1. Ni₃AgCuIn₃ (Pmm2): PBEsol E_f 0.04 eV per atom
2. Ga2Al2AsSb3 (Fmm2), Amm2 order: rSCAN (remark: doubtful: it includes the strain energy of another functional's geometry) E_f -0.31 eV per atom
3. Sn₂Ge₃Te₅ (Immm): PET-OMAD-S (machine-learned potential) E_f -0.17 eV per atom
4. Y₄P₃Bi (Pm3̄m): SOGGA11 E_f -1.65 eV per atom
5. Co₂Pd₂GeSi (P4mm): RPA@PBEsol (remark: doubtful: it includes the strain energy of another functional's geometry) E_f -0.10 eV per atom
6. CuSi (Immm): OFR2 E_f 0.06 eV per atom
7. Sr2ZrIrO6 (C2/m): PBEsol E_f -2.56 eV per atom
8. K₂SrPbGe₂O₇ (P3): r2SCAN E_f -1.99 eV per atom
9. CuMn₂NbO₆ (R3): vdW-DF-cx (remark: doubtful: it includes the strain energy of another functional's geometry) E_f -1.97 eV per atom
10. NaK5P2 (P3m1): PET-OMat-S (machine-learned potential) E_f -0.23 eV per atom
11. MgLaAgGa₂ (I4̄m2): PET-MAD-S 1.6 (machine-learned potential) E_f -0.54 eV per atom
12. In8PAs4Sb3 (R3m): PET-MAD-S 1.6 (machine-learned potential) E_f -0.30 eV per atom
13. Ta2NbGe2 (P4/mbm): HSE06 E_f -0.44 eV per atom
14. Mo₃AsP₂ (R32), R32 order with 42% unlike pairs: r2SCAN E_f -0.55 eV per atom
15. Ru₆PtNi₂ (P3̄m1): r2SCAN (remark: doubtful: it includes the strain energy of another functional's geometry) E_f 0.14 eV per atom
16. C4H6N2S2Ge (Pmmn): SevenNet-0+D3(BJ) (machine-learned potential) E_f -0.10 eV per atom